First-principles data

HSE06 ΔSCF on r2SCAN+rVV10 geometries gives a Mo atom (in ClMoO2; bonded to 2 O and Cl, and to As of the surface) of the adsorbed product of the step MoO2Cl2 → MoO2Cl* + Cl* on clean GaAs(110) surface (areal coverage of 0.74 per square nanometer) (remark: its lab check passed, but had no case like this; its calibration, in a metal, may not carry over; the product may have lower forms; less sure, as electrons probably drifted into a level that the hole pulls down; functionals disagree widely; less sure for a transition metal in a compound) a Mo 3d5/2 core ionization energy (relative to the vacuum level of the surface with no adsorbate, calibrated using one experimental peak) of 236.46 eV.

r2SCAN+rVV10 gives H2O adsorbed on a full inhibitor layer of aniline (bound by aniline + OH* → C6H6N* + H2O; 3.9 per nm²) on amorphous Ta2O5 with 4.7 OH per nm² (1.27 nm² cell) (remark: one patch of a glass that a learned potential made; the slab has a lower form) a dipole moment change per cell upon adsorption (positive end outward = positive) of 0.16 e Å, a ZPE correction to E_ads of 0.10 eV and an adsorption entropy from harmonic vibrational frequencies at 250 °C and 1 bar of -145 J/(mol K).

optB88-vdW//rev-vdW-DF2 gives the CCHCHC(C)CHC/Rh(211) adsorption system (remark: the same calculation in rev-vdW-DF2 missed its lab check) a formation energy w.r.t. CH4(g) + H2(g) of 7.11 eV.

r2SCAN predicts that W at the Σ3 (111)[1-10] symmetric tilt grain boundary in bcc Mo (most stable site, one solute atom per 0.69 nm²) has a smallest W-Mo spacing around the W solute of 2.73 angstrom, a Bader charge of the tungsten solute of -0.12 e and a volume of the Voronoi polyhedron around the W solute of 15.7 Å^3.

PBE0-D3(BJ)//ωB97X-D3(BJ) gives the gas-phase protolysis Rh(CH2CHCHCH2)Cp + N2H4 → Rh(CH2CHCHCH2)(NH2NH) + CpH (remark: the same calculation in ωB97M-V missed its lab check on activation energies; the saddle lies below the separated products) an enthalpy barrier at 298 K with respect to the free reactants on the singlet potential energy surface of 124.8 kJ mol⁻¹.

PBEsol at r2SCAN's lattice gives a defect pair of a fluorine-for-carbon substitution and a silicon-site vacancy (F_{C}–V_{Si}) in 4H-carborundum (4H polytype, charge -1, Cs symmetry, atom: the defect's F, with 3 Si as neighbours) an Einstein frequency along the stiffest axis (all other atoms fixed) of 283 cm⁻¹.

transition-state theory on r2SCAN+rVV10 predicts that (cyclopentadienyl)tris(dimethylamido)hafnium adsorbed on a full inhibitor layer of 1,3-dimethylimidazol-2-ylidene (bound by IMe → C5H7N2* + ½ H2; 3.4 per nm²) on bare W(110) slab (1.48 nm² of surface per supercell) (remark: not checked against measurements; with estimated vibrations) has an Ea(molecular desorption, 250 °C) in the Arrhenius rate law of 0.72 eV, a log10 of the pre-exponential for desorption of the adsorbed molecule without reaction, in s⁻¹, at 250 °C of 19.1, a log10 of the molecular desorption rate constant in s⁻¹ at 150 °C of 10.5 and a log10 of the molecular desorption rate constant in s⁻¹ at 250 °C of 12.1.

r2SCAN+rVV10 predicts that HCl/c-TaN(100), clean surface, distorted (coverage 0.65 per nm², reacted: split into Cl (on Ta) and H (on Ta), 1 Cl-H bond opened) (remark: this method missed its lab check; the thin slab distorts; the surface is metastable, as it has a lower form) has an adsorption energy with surface reaction, referenced to the gas-phase molecule (exothermic negative) of -2.87 eV.

PBEsol ΔSCF on HSE06 geometries gives an N atom (bonded to 4 Si at 1.83 to 1.95 Å; 5.4 Å from the defect's centre; 0.6 Å into the amorphous Si3N4 from the interface) at a Si vacancy with added 2 H (charge +1; spin moment 1 μB; 3.8 Å into the Si from the interface) in a stack of Si3N4 film on the Si(001) substrate (remark: atoms' shifts narrowly missed their lab check; one small model of the interface; the mean of any spin-split line) a XPS binding-energy shift of N 1s from the same atom's defect-free value of 1.58 eV.

r2SCAN-D4//rev-vdW-DF2 gives the sublimation 1/2 Nb2(C6H7P)4Cl8(s) → NbC12Cl4H14P2(g) (C6H7P has SMILES Pc1ccccc1) (molecular solid, Pbca (No. 61), 4 formula units per unit cell) (remark: the same calculation in rev-vdW-DF2 missed its lab check on differences between like compounds) a static-lattice sublimation energy of 175.0 kJ mol⁻¹ and a molar enthalpy of sublimation at T = 298 K, taken as the electronic sublimation energy minus 2RT of 170.0 kJ mol⁻¹.

RPA+rSE@PBEsol//r2SCAN+rVV10 gives SiH4 adsorbed on bare β-Si3N4(10-10) (coverage 0.76 per nm², intact) (remark: not checked against measurements; at best metastable, as a reacted form is lower in r2SCAN+rVV10) an energy of adsorption, negative when adsorption is favorable of -0.57 eV.

r2SCAN-D4//ωB97X-D3(BJ) gives the gas-phase dissociative electron attachment e⁻ + Mg(EtCp)2 → Mg(EtCp)⁻ + EtCp (remark: not checked against measurements) a 0 K thermochemical threshold energy of 2.37 eV.

PBE0-D3(BJ)//ωB97X-D3(BJ) gives the reaction Zn(GeH3)Cl(g) → Zn(GeH3)(g) + Cl(g) (remark: not checked against measurements) a bond dissociation energy (BDE) at 0 K of 4.47 eV.

DD-PBE0 on HSE06 geometries predicts that a zinc antisite on the gallium site (Zn_{Ga}) in indium gallium zinc oxide (space group P2/m, no. 10) (Ga and Zn ordered in rows, charge 0, spin 1/2, about Cs symmetry, nucleus: In with 6 O at 2.15 to 2.25 Å, 3.15 Å from the atom with the most spin) has an e²Qq/h of ¹¹⁵In of 193 MHz and a Voronoi spin population of the atom of -0.002 electrons.

rev-vdW-DF2 gives TiCl4 adsorbate on the silicon-terminated (111) face of TiSi2 in the C54 structure a nearest-neighbour Ti_ads–Si_surf distance of 2.52 angstrom, a shortest adsorbate-surface Ti-Ti bond length of 3.34 angstrom, a nearest-neighbour Cl_ads–Ti_surf distance of 2.56 angstrom and a maximum Ti–Cl bond distance in the adsorbate of 2.46 angstrom.

ωB97M-V//ωB97X-D3(BJ) predicts that the gas-phase dissociative ionization e⁻ + NbCl5(NH3) → NbCl5 + NH3⁺ + 2 e⁻ (remark: not checked against measurements) has a 0 K thermochemical threshold energy of 11.21 eV.